Simulation summary

thorium copper silicide (ThCu2Si2) (space group I4/mmm, No. 139)
functional: r²SCAN
ratio of the second-greatest to the greatest of the three principal plasma energies: 1
share of sunlight that a flat surface absorbs: 46 %
transmittance of daylight through a film 10 nm thick: 21 %
plasmonic quality −ε1/ε2 at 633 nm: 0.00
reflectance at 633 nm: 49 %
contrast of the reflectance between polarisations at 633 nm: 13 points

copper arsenide (Cu5As) (space group Cmmm, No. 65)
functional: r2SCAN+rVV10
ratio of the second-greatest to the greatest of the three principal plasma energies: 0.94
share of sunlight that a flat surface absorbs: 31 %
transmittance of daylight through a film 10 nm thick: 31 %
plasmonic quality −ε1/ε2 at 633 nm: 0.53
reflectance at 633 nm: 61 %
contrast of the reflectance between polarisations at 633 nm: 2 points

W3B2 (space group P4/mbm)
functional: r²SCAN
ratio of the second-greatest to the greatest of the three principal plasma energies: 1
share of sunlight that a flat surface absorbs: 32 %
transmittance of daylight through a film 200 nm thick: 0.00 %
plasmonic quality −ε1/ε2 at 555 nm: 0.47
reflectance at 555 nm: 63 %
contrast of the reflectance between polarisations at 555 nm: 4 points

intermetallic MgCu2 (space group P63/mmc, No. 194)
functional: r²SCAN
ratio of the second-greatest to the greatest of the three principal plasma energies: 1
share of sunlight that a flat surface absorbs: 17 %
transmittance of daylight through a film 10 nm thick: 36 %
plasmonic quality −ε1/ε2 at 633 nm: 1.86
reflectance at 633 nm: 80 %
contrast of the reflectance between polarisations at 633 nm: 6 points

neodymium gold silicide (NdAu6Si2) (space group P4/mmm, No. 123)
functional: r²SCAN
ratio of the second-greatest to the greatest of the three principal plasma energies: 0.94
share of sunlight that a flat surface absorbs: 36 %
transmittance of daylight through a film 10 nm thick: 30 %
plasmonic quality −ε1/ε2 at 633 nm: 0.43
reflectance at 633 nm: 58 %
contrast of the reflectance between polarisations at 633 nm: 9 points

Ca7Tl2AlO2 (space group Amm2)
functional: r²SCAN
ratio of the second-greatest to the greatest of the three principal plasma energies: 0.97
share of sunlight that a flat surface absorbs: 57 %
plasmonic quality −ε1/ε2 at 1550 nm: 0.00
reflectance at 1550 nm: 34 %
contrast of the reflectance between polarisations at 1550 nm: 9 points

intermetallic ZrMnPt6 (space group P4/mmm, No. 123)
functional: r²SCAN
ratio of the second-greatest to the greatest of the three principal plasma energies: 1
share of sunlight that a flat surface absorbs: 41 %
transmittance of daylight through a film 10 nm thick: 13 %
plasmonic quality −ε1/ε2 at 633 nm: 0.00
reflectance at 633 nm: 58 %
contrast of the reflectance between polarisations at 633 nm: 1 points

Ca5GeSi2 (space group I4/mcm, No. 140)
functional: r²SCAN
remark: only rough, in a semimetal
ratio of the second-greatest to the greatest of the three principal plasma energies: 1

bismuth cobalt oxide (BiCo2O6) (space group P-31m, No. 162)
functional: r²SCAN
ratio of the second-greatest to the greatest of the three principal plasma energies: 0.61
share of sunlight that a flat surface absorbs: 62 %
transmittance of daylight through a film 10 nm thick: 59 %
plasmonic quality −ε1/ε2 at 633 nm: 0.00
reflectance at 633 nm: 21 %
contrast of the reflectance between polarisations at 633 nm: 5 points

holmium manganese germanide (HoMnGe) (space group Pnma, No. 62)
functional: r²SCAN
ratio of the second-greatest to the greatest of the three principal plasma energies: 0.92
share of sunlight that a flat surface absorbs: 52 %
transmittance of daylight through a film 10 nm thick: 29 %
plasmonic quality −ε1/ε2 at 633 nm: 0.00
reflectance at 633 nm: 43 %
contrast of the reflectance between polarisations at 633 nm: 6 points

intermetallic ZrCu8In3 (space group R3m, No. 160)
functional: r2SCAN+rVV10
ratio of the second-greatest to the greatest of the three principal plasma energies: 0.99
share of sunlight that a flat surface absorbs: 32 %
transmittance of daylight through a film 200 nm thick: 0.00 %
plasmonic quality −ε1/ε2 at 555 nm: 0.48
reflectance at 555 nm: 65 %
contrast of the reflectance between polarisations at 555 nm: 9 points

molybdenum germanide (MoGe2) (space group Pnma, No. 62)
functional: r²SCAN
remark: only rough, in a semimetal
ratio of the second-greatest to the greatest of the three principal plasma energies: 0.99